DFT results

According to r2SCAN meta-GGA, the (110) surface of WMn2Ga (space group P4/mmm) (4.2 Å film) has a DOS near E<sub>F</sub> (about ±0.2 eV) of 0.645 states/eV per atom, a spin polarization around the Fermi energy of -19.20 % and a largest atomic spin magnetic moment of 3.478 Bohr magnetons.